Computed values

GeS2 (P42/nmc), sheet, 3 layers / r2SCAN+D3(BJ) / EA: 4.3 eV
3C-SiC (F-43m), (110) surface, 4.6 Å film, hydrogen-capped / PBEsol / EA: 2.7 eV
In3NPAs (#156), substitutional Se on the P site (Se_P), 1 in every 4 substituted / LDA / substitution energy: -0.5 eV
cooperite (platinum monosulfide), (101) slab, 18.3 Å thin film / PBE0@PBE / calculated bandgap: 2.1 eV [measured: PtS (tetragonal, B17, P42/mmc): band gap = 0.64 eV (polycrystal, thermal gap, p-type)]